Computed values

According to PBEsol, Co diffusion along the Σ5 (001) twist grain boundary in fcc Cu (remark: the same calculation in r2SCAN missed its lab check) has a segregation energy relative to the most stable site in bulk Cu (negative = favourable) of 0.17 eV.
At the r2SCAN level, interfacial diffusion of Pd at the Cu(111)/β-Si₃N₄(0001) coincidence interface (9:1 supercell match, relative rotation 0°, with the strain (-0.3% and -0.3%) applied to Si₃N₄) (remark: this method missed its lab check; an idealized interface) shows a segregation energy relative to the most stable site in bulk Cu (negative = favourable) of -0.14 eV.